At the HSE06-D3(BJ)//r2SCAN+rVV10 level, the etch step (*O)3SiF + HF(g) + iPrOH(g) → (*O)2SiF2 + *OH + CH3(CH(CH3)(OH))(g) (HF breaking the Si-O back bond, with iPrOH as the proton's relay) on α-cristobalite SiO2(101) with 4.9 single silanols per nm² (1.63 nm² cell) (remark: r2SCAN+rVV10 missed its lab check on barriers; a higher saddle may lie on the way; a lower path may exist) shows an activation barrier relative to the adsorbed reactants of 1.55 eV, a saddle-point energy relative to the separated-reactant asymptote of 0.18 eV and an Ea,rev (from adsorbed products) of 0.72 eV. At the rev-vdW-DF2//r2SCAN+rVV10 level, the reaction Si-H* + SiMe3(NMe2) → Si-NMe2* + SiHMe3 (SiMe3(NMe2) = (dimethylamino)trimethylsilane) on Si(100)-(2×1), with one NH2 and one H on each dimer, and every NH2 on the same side of the row (1.18 nm² cell) (remark: r2SCAN+rVV10 missed its lab check on barriers; a higher saddle may lie on the way; an unconfirmed saddle) shows an activation energy from the adsorbed state of 1.46 eV and a ΔE‡ relative to the separated reactants of 0.97 eV.